At the RPBE//r²SCAN+rVV10 level, the etch step *Pd + *Cl → PdCl(g) (the Pd is an adatom, and takes Cl from the terrace) on Pd(111) with 1.0 Cl/nm² on the terrace (1.05 nm² cell) (remark: not checked against measurements; its electronic state is in doubt) shows a ΔE_rxn (to adsorbed products) of 0.03 eV and a reaction energy with the product kept adsorbed in its lowest-energy geometry found of -0.21 eV.
At the PBEsol ΔSCF on r²SCAN geometries level, Be incorporated on the In sublattice neighboring Sn incorporated on the In sublattice in indium(III) phosphide (charge 0, atom: Be with 4 P at 2.23 to 2.30 Å, part of the defect) (remark: such values missed their lab check, which had only other elements; one k-point can split like atoms by about 0.3 eV) shows a Be 1s binding energy minus that of beryllium substituting for indium in charge state -1 of 0.30 eV.
According to r²SCAN+rVV10 on r²SCAN geometries, the recoil ejection of Cl from the surface of initially bare Cu(110), then modified (added Cl: 5.6 per nm²) (kick along the outward normal to the Cl atom, which has 2 Cl-Cu bonds to the surface and is outermost, 0.72 nm² cell at 0 K) (remark: the same calculation in r2SCAN missed its lab check on differences between elements' cohesive energies) has an energy to remove a neutral Cl atom to infinity without relaxation of 3.83 eV.
At the PBEsol ΔSCF on r²SCAN+rVV10 geometries level, a C atom (bonded to 2 H, C and Al; C-C 1.54 Å, C-Al 1.97 Å; one of 2 alike) of intact adsorbed AlEt3 on β-Si₃N₄(0001) termination carrying 6.0 OH + 6.0 NH per nm² (coverage 0.67 per nm²) (remark: not checked against measurements; the surface is metastable, as it has a lower form) shows a C 1s core-level shift vs. C bonded to 2 H, C and Al in gas-phase Al(C2H5)3 of -1.19 eV.
At the PBEsol + non-self-consistent spin-orbit coupling on rescaled r²SCAN geometries level, a free-standing 1.19 nm thick (111) film of Au (space group Fm-3m) (5 atomic layers, with 6.8 H atoms/nm² adsorbed in an ordered layer on the top face) shows a DOS(EF) normalised by the number of atoms in the conductor of 0.318 states/(eV atom).
According to HSE06 on r²SCAN+rVV10 geometries, perovskite-type BaZrO₃ in which germanium replaces 1 of the zirconium atoms in 8 formula units (stress-free, space group Pm-3m) (remark: not checked against measurements; its symmetry isn't settled) has a theoretical energy band gap of 4.84 eV.
According to r²SCAN+rVV10, a shorted MIM capacitor with a wurtzite Al₀.₆₇Sc₀.₃₃N(0001) dielectric and Ni(111) electrodes (8 cation planes thick, ordered alloy with zigzag chains of the rarer cation, fcc Ni strained to fit the film, abrupt single-domain model) (remark: this method missed its lab check; includes any change in the interface's bonding) has a change in the interfacial barrier EC − EF on ferroelectric switching (P away from minus toward the electrode) of -0.07 eV and an effective screening length λ_eff of -0.003 Å.
According to r2SCAN, an O atom (bonded to 3 In and 1 Zn; 2.67 Å from the defect) at an O vacancy with one H 2.6 Å away (charge -1; as H on metal; the missing O was bonded to 2 In and 1 Zn; the metals nearest to the vacant site are In at 1.5 Å, In at 1.9 Å, Zn at 3.3 Å, Zn at 3.4 Å and Zn at 3.5 Å) in low-density non-crystalline InGaZnO₄ (mass density 5.53 g/cm³) (remark: not checked against measurements; a learned potential made the glass; the structure isn't a minimum in HSE06; metals trap two of the electrons, and in HSE06 such forms are almost never as stable as charge +1; without the cell's charged background, about 0.2 eV higher per unit of positive charge; with the core hole its sign may differ) has an initial-state O 1s core-level binding energy shift relative to the O average in the defect-free film of 0.29 eV and an initial-state ΔBE(O 1s) vs. the same atom without the defect of -0.11 eV.
According to r2SCAN, Si incorporated on the La sublattice neighboring an O interstitial in hexagonal lanthanum(III) oxide (space group P-3m1) (charge -1, on the O site with 4 La at 2.37 to 2.45 Å) (remark: such values missed their lab check, which had only other elements) has a La 3d binding energy shift from the defect-free crystal in the initial-state approximation, for one atom 3.0 Å from the defect centre (lower value of 2 site types at this distance) of -0.16 eV, an initial-state La 3d core-level binding energy shift relative to the pristine crystal for an atom 3.0 Å from the defect center (higher value of 2 inequivalent site types at that distance) of -0.09 eV, an initial-state La 3d core-level shift ΔEB with respect to the perfect crystal for the atom at 3.1 Å from the defect centre of -0.05 eV, an initial-state La 3d core-level shift ΔEB with respect to the perfect crystal for the atom at 4.4 Å from the defect centre of -0.04 eV, an initial-state La 3d core-level shift ΔEB with respect to the perfect crystal for the atom at 4.6 Å from the defect centre of 0.24 eV and an initial-state La 3d core-level shift ΔEB with respect to the perfect crystal for the atom at 4.7 Å from the defect centre of 0.21 eV.
At the PBEsol ΔSCF on r²SCAN+rVV10 geometries level, a C atom (bonded to O and Co, and to 3 Mo of the surface; one of 4 alike) of intact adsorbed dicobalt hexacarbonyl tert-butylacetylene on bare Mo(110) (coverage 0.65 per nm²) (remark: its lab check passed, but had no case like this; partly dissociated, with a bond stretched by over 18%) shows a C 1s core-level binding energy (CLBE, Fermi-level reference, aligned to one measured peak) of 284.88 eV.
At the LAK on r²SCAN geometries level, an O atom (bonded to 1 In and 2 Zn; 3.19 Å from the defect) at an O vacancy (charge 0; the missing O was bonded to 1 In and 3 Zn; nearest metals Zn at 1.8 Å, Zn at 1.9 Å, In at 2.2 Å, Zn at 2.8 Å and Zn at 3.4 Å) in a-InZnO (In:Zn = 1:3) (remark: such values missed their lab check; a learned potential made the glass) shows a nuclear quadrupole coupling constant C_Q of ¹⁷O of 3.80 MHz.
At the LDA on r²SCAN+rVV10 geometries level, a 180° domain wall of (010) orientation in HfO₂ in its polar orthorhombic Pca2_1 structure (with the tetragonal pattern kept and the polar layers in register) (remark: not checked against measurements; may be far too low, as this method favours a form midway through the step) shows an Em of the whole wall for one step, with O retained in its cation tetrahedron of 60.1 mJ/m².
At the HSE06 level, Sb incorporated on the Zr sublattice in monoclinic zirconium oxide (space group P2₁/c) (net spin 0 μB at charge +1 and 1 μB at charge 0) (remark: one charge is never the lowest (negative U); from an extrapolated curve; such barriers missed their lab check, and real ones can be far lower) shows a classical electron capture barrier at charge +1 from the configuration coordinate diagram of 0.03 eV.
At the binary-encounter-Bethe (BEB) theory on G0W0 levels//ωB97X-D3(BJ) level, gaseous SnMe3(OSiH3) (name: trimethyl(siloxo)tin) (remark: not checked against measurements) shows a total electron-impact ionization cross section at 100 eV of 18.7 Å², a total electron-impact ionization cross section at 200 eV of 14.5 Å², a total electron-impact ionization cross section at 500 eV of 8.34 Å² and a total electron-impact ionization cross section at 1000 eV of 5.01 Å².
At the r²SCAN on HSE06 geometries level, Ca incorporated on the Al sublattice neighboring a vacant Al site in alpha-aluminium oxide (space group R-3c) (charge -3, spin 1/2, about C1 symmetry, nucleus: Al with 6 O at 1.79 to 1.99 Å, 1.79 Å from the atom with the most spin) shows a ²⁷Al quadrupolar coupling constant of -6.99 MHz and a spin-up minus spin-down electron count in the atom's Voronoi cell of -0.003 electrons.
At the r2SCAN level, a Ga atom (neighbours O at 1.87, 1.87 and 1.91 Å; H at 1.62 Å; nearest metal Ga at 2.98 Å; 1.62 Å from the defect) at an O vacancy holding one H (charge -1; as H on metal; the missing O was bonded to 3 Ga; nearest metals Ga at 1.8 Å, Ga at 1.8 Å, Ga at 2.6 Å, Ga at 3.4 Å and Ga at 3.5 Å) in a-InGaO (In:Ga = 1:5) (remark: such values missed their lab check; a learned potential made the glass; metals trap two of the electrons, and in HSE06 such forms are almost never as stable as charge +1; includes a lasting rearrangement of the glass) shows a ⁷¹Ga quadrupole coupling constant (C_Q) of 9.5 MHz and an asymmetry parameter of the nuclear quadrupole interaction of 0.77.